- amorphous In-Ga-Zn oxide (In:Ga:Zn = 1:3:6), O atom (bonded to 1 Ga and 3 Zn at 1.88 to 2.00 Å), defect-free, quenched sample 5: HSE06 on r2SCAN geometries (remark: such values missed their lab check; a learned potential made the glass) NQCC C_Q for ¹⁷O -3.01 MHz